Computed values

* Al<sub>0.67</sub>Sc<sub>0.33</sub>N:Mg,Ti (4.17 and 4.17 cat%, respectively), layered hexagonal structure with the layers fixed flat, fully relaxed, single Al<sub>28</sub>Sc<sub>16</sub>Ti<sub>2</sub>Mg<sub>2</sub>N<sub>48</sub> SQS: HSE06 on r2SCAN+rVV10 geometries (remark: this method missed its lab check) calculated bandgap (counting any defect levels) 2.24 eV
* polar orthorhombic (Pca21) ZrO2 with Eu on 12.5% of the cation sites and compensating vacancies on 3.12% of the O sites, stress-free, one quasi-random Zr28Eu4O62 cell: DFT-PBEsol (remark: not checked against measurements; a more distorted form of the stress-free polar phase is lower; 4f levels left out) calculated bandgap (counting any defect levels) 3.51 eV